DFT results

Ba4PtSi3 (space group Pmm2) by r2SCAN => Ba 5d projected DOS at the Fermi level (states/eV per Ba atom) 0.57, Pt 5d projected DOS at the Fermi level (states/eV per Pt atom) 0.29, Si 3p projected DOS at the Fermi level (states/eV per Si atom) 0.27
Tl2PuTe2O8 (space group P-1) by r2SCAN+rVV10 => E_above_hull 61 meV atom⁻¹, cohesion energy 4.39 eV per atom, ρ_calc 7.49 g/cc, ΔHf (incl. SOC) -1.594 eV per atom